| Crystal | Space group | Method | Result |
|---|---|---|---|
| YZr2Ti2 | P4/mbm | r²SCAN | ρλ along the worst axis 42.8 ×10⁻¹⁶ Ω m² |
| La3Mg4Ni4 | Immm | r²SCAN | electron occupation of the 5d subshell per lanthanum atom 2.7; lanthanum 5d band centre (filled states only, Fermi level at zero) -1.97 eV; electron occupation of the 4f subshell per lanthanum atom 0.2; lanthanum 4f band centre (filled states only, Fermi level at zero) -1.29 eV; electron occupation of the 3d subshell per nickel atom 9.0; nickel 3d band centre (filled states only, Fermi level at zero) -1.62 eV |